Calculated properties

| compound | space group | case | functional | result |
|---|---|---|---|---|
| nickel disilicide | Fm3̄m | nickel atoms randomly occupying silicon lattice sites, 12.1 defects per 100 lattice sites, i.e. 18% of the Si sublattice | GGA-PBEsol | shortest Ni–Ni distance 2.28 Å; smallest separation between any nickel atom and its nearest silicon neighbour 2.19 Å; shortest Si–Si distance 2.54 Å |
| Al₃Ni₂ | P3̄m1 | randomly distributed Al vacancies, 3.0 defects per 100 lattice sites, i.e. 5% of the Al sublattice | GGA-PBEsol | shortest Ni–Ni distance 2.47 Å; smallest separation between any nickel atom and its nearest aluminum neighbour 2.33 Å; shortest Al–Al distance 2.67 Å |
| NiAl | Pm-3m | randomly placed Ni vacancies, 11.8 per 100 lattice sites, or 24% of the Ni sites | GGA-PBEsol | shortest Ni–Ni distance 2.70 Å; smallest separation between any nickel atom and its nearest aluminum neighbour 2.38 Å; shortest Al–Al distance 2.67 Å |